First-principles data

## 6-atom Ni nucleus on a Pt(111) substrate, most stable three-dimensional or standing geometry
r2SCAN+rVV10 results
minimum Ni–Ni distance within the cluster: 2.23 Å
shortest bond length to surface Pt: 2.44 Å
cluster net charge from Bader analysis: 1.60 e
total Hirshfeld spin moment of the cluster: 6.8 μ_B
cluster/support interaction energy with the isolated cluster kept at its adsorbed geometry (positive for attraction): 13.19 eV